Calculated properties

Within r2SCAN on r2SCAN+rVV10 geometries, a surface Al atom (bonded to 6 Ni and 4 Al, and to N of the adsorbate; level with the adsorbate-free surface's top heavy atom; one of 2 alike) beside adsorbed atomic N on clean (110)-oriented NiAl surface (coverage 1.08 per nm²) (remark: a bond of the surface opens) is found to have a ground-state partial charge on Al from Bader analysis of 1.72 e and a final-state Bader charge of Al, including the core-hole charge of 0.57 e.
a freestanding ZrO2 membrane with (001) faces and 8 cation layers, derived from the polar oIII polymorph (Pca2_1) (polar axis c, with 1 × (OH⁻ added on the positive face and H⁺ added on the negative face) per 27 Å² cell) was studied in r2SCAN+rVV10 (remark: not checked against measurements), where its ⟨M–O⟩ bond length of 2-coordinated O at the negative polar (P⁻) termination equals 2.01 Å, its mean net atomic charge from Bader analysis for oxygen bonded to 2 cations on the face at the negative end of the polarisation equals -1.24 e, its ⟨M–O⟩ bond length of 3-coordinated O at the negative polar (P⁻) termination equals 2.18 Å, its mean net atomic charge from Bader analysis for oxygen bonded to 3 cations on the face at the negative end of the polarisation equals -1.35 e, its d_avg(OH–cation) for 2-fold coordination at the negative polar surface equals 2.19 Å and its mean net charge from Bader analysis of OH with 2 cation neighbours on the polarisation's negative face equals -0.68 e.
A metal with a share of the trapped electrons at an O vacancy holding one H (charge -1; with two electrons trapped on metals) in amorphous oxide with a metal composition of In:Ga:Zn = 4:1:1 was studied in r2SCAN ΔSCF (remark: not checked against measurements; a learned potential made the glass; without the cell's charged background, about 0.2 eV higher per unit of positive charge; some sites may ionize in a larger cell; some sites aren't minima in HSE06; some sites include a lasting rearrangement of the glass; most sites are probably less stable than at charge +1), where its site-averaged Ga 2p CLS (4 Ga sites, site BE minus mean Ga BE in the defect-free film) equals -0.33 eV, its Ga 2p CLS (min. of 4 Ga sites, site BE minus average Ga BE in the defect-free film) equals -0.64 eV and its E_b(Ga 2p, highest of 4 Ga sites) − E_b(Ga 2p, defect-free film mean) equals -0.02 eV.
Within r²SCAN, antipolar orthorhombic ZrO2 (Pbca) with 6.25% of the cations replaced by Gd and 3.12% of the anions by F (stress-free, one quasi-random Zr30Gd2O62F2 cell) (remark: not checked against measurements) is found to have a total energy difference with respect to the polar Pca2_1 polymorph of -6.5 meV per formula unit.
Within r²SCAN, an O atom (neighbours Ga at 1.83 Å (which has 4 O), Zn at 2.03 Å (4 O), In at 2.10 Å (5 O)) in amorphous InGaZnO4 of low density (5.24 g/cm³) (defect-free, quenched sample 1) (remark: not checked against measurements; a learned potential made the glass) is found to have an initial-state oxygen 1s core-electron binding energy minus its mean value in the film without defects of -0.16 eV.
the aqueous cleavage of the Si-O bond of SiF3-OAs(OH)2 (a cluster model of arsenic-doped oxide) by HF with H3O⁺ (3 further explicit waters, etchant at 1 mol/L, its parts already together, associative path) was studied in PBE0-D3(BJ)/SMD//B3LYP-D4 (remark: this method missed its lab check), where its G(INT3, adduct) − G(separated reactants) at 25 °C equals 13.8 kJ/mol, its free energy of the Si–O bond-breaking transition state TS4 relative to the isolated reactants at 25 °C equals 25.1 kJ/mol and its ΔG_PC relative to isolated reactants (T = 25 °C) equals 8.1 kJ/mol.
Within harmonic transition-state theory on optB88-vdW//rev-vdW-DF2, adsorbed HF splitting into F* and H* on Si-terminated MnP-type RhSi(011) (cell axes ordered b < a < c) (remark: the same calculation in rev-vdW-DF2 missed its lab check on barriers) is found to have a decadic logarithm of the forward rate coefficient in s⁻¹ at 200 °C of 10.5, a decadic logarithm of the forward rate coefficient in s⁻¹ at 300 °C of 10.7, a decadic logarithm of the forward rate coefficient in s⁻¹ at 400 °C of 10.8, a log10(k_rev/s⁻¹) at 300 °C, per site at unit coverages of -2.8 and a log10 of the reactive uptake coefficient per gas-surface collision at T = 300 °C of -0.6.
Within scalar-relativistic PBE0, an isolated pair of neutral F and Ni atoms (lowest electronic state found, relative to the separate atoms) (remark: not checked against measurements) is found to have an interatomic potential at 0.9 Å of 50.49 eV, an interatomic potential at 1 Å of 28.14 eV, an interatomic potential at 1.1 Å of 14.24 eV, an interatomic potential at 1.2 Å of 5.835 eV, an interatomic potential at 1.3 Å of 0.915 eV and an interatomic potential at 1.4 Å of -1.864 eV.
Within r²SCAN, Pca21-phase ZrO2 with tin on 3.12% of its cation sites and charge-uncompensated vacancies on 1.56% of its O sites (stress-free, one quasi-random Zr31SnO63 cell, uniform polarization reversal with the polar and spacer layers swapping roles) (remark: not checked against measurements) is found to have a switching barrier E_b of 45.4 meV per formula unit, a relative energy of the reversed state (initial state = 0, dopants not redistributed) of 20.1 meV per formula unit and a spontaneous polarization P_s (half the switched charge along c) of 48.5 μC/cm2.
Within ωB97M-V/C-PCM//B3LYP-D4 with no outer waters and a literature proton hydration energy, the aqueous half-reaction [MoF5(H2O)] + e⁻ ⇌ [MoF5(H2O)]⁻ (remark: the same calculation in ωB97M-V/SMD missed its lab check) is found to have a standard potential E° vs. SHE of 1.26 V.
Within rev-vdW-DF2//r2SCAN+rVV10, Hf(MeCp)2Me(OMe) adsorbed on amorphous Si3N4 with 4.3 NH2 and 4.3 NH per nm² (coverage 0.43 per nm², intact) (remark: not checked against measurements; one small patch, and a learned potential made the glass; the surface is metastable, as it has a lower form) is found to have an adsorbate binding energy E_b (more negative = stronger binding) of -0.86 eV.
a free-standing (001) film of 8 cation layers cut from polar orthorhombic (Pca21) HfO2 (polar axis c, with 2 H2O taken up on each face per 26 Å² cell, faces named by its polarization as cut) was studied in r2SCAN+rVV10 (remark: not checked against measurements; the film left that phase as it relaxed, and what it became depends on the search), where its layer-averaged cation Bader charge (cation layer 1, numbered from the positive face of the polarisation) equals 2.68 e, its layer-averaged cation Bader charge (cation layer 2, numbered from the positive face of the polarisation) equals 2.66 e, its layer-averaged cation Bader charge (cation layer 3, numbered from the positive face of the polarisation) equals 2.65 e, its layer-averaged cation Bader charge (cation layer 4, numbered from the positive face of the polarisation) equals 2.65 e, its layer-averaged cation Bader charge (cation layer 5, numbered from the positive face of the polarisation) equals 2.65 e and its layer-averaged cation Bader charge (cation layer 6, numbered from the positive face of the polarisation) equals 2.65 e.